First-principles data

- ordered Tl3Hg0.125Zn0.875Cl5 [I-4m2], (112)-oriented surface: r²SCAN surface formation energy 0.16 J m⁻²
- Sc24CrSe24S23 [P1]: r²SCAN calculated density 4.12 g/cc, signed distance to the hull of all other phases (positive above) 131 meV per atom, crystal binding energy relative to isolated atoms 4.84 eV per atom, density of states at the Fermi level 0.06 per eV per atom